Compound & Symmetry & Method & Formation energy per atom [eV per atom] \\
\hline
Sn$_{3}$Nb$_{4}$ & I4/mmm & r²SCAN & -0.1 \\
AuPd$_{4}$Y & F$\bar{4}$3m & r²SCAN & -0.6 \\
MnAs$_{2}$ & Pnnm & r²SCAN & -0.3 \\
RaLiSb & P6$_{3}$/mmc & r²SCAN+rVV10 & -1.1 \\
Al$_{3}$IrTi & Pm$\bar{3}$m & r²SCAN & -0.7 \\
ZrMg$_{2}$Sc & P4/mmm & r²SCAN & 0.0 \\
InTl$_{2}$Fr & P2$_{1}$/m & r²SCAN & -0.1 \\
PaAcSr$_{2}$P$_{4}$ & P2/m & r²SCAN+rVV10 & -1.5 \\
C14H12N2O4S & P21 & r²SCAN+rVV10 & -0.1 \\
C$_{5}$H$_{16}$N$_{2}$O$_{11}$S$_{2}$U & P$\bar{1}$ & r²SCAN+rVV10 & -1.0 \\
PuKCsCl$_{6}$ & Cc & r²SCAN+U & -2.2 \\
Y2MgPt4Ge3 & P-4m2 & r²SCAN & -1.0 \\
ScTi2Co9 & R-3m & r²SCAN & -0.2 \\
NiY$_{6}$Ge$_{2}$ & P$\bar{6}$2m & r²SCAN & -0.6 \\
Er2H2IBr3 & P3m1 & r²SCAN+rVV10 & -1.6 \\
InFeRh$_{2}$ & Fm$\bar{3}$m & r²SCAN & -0.4 \\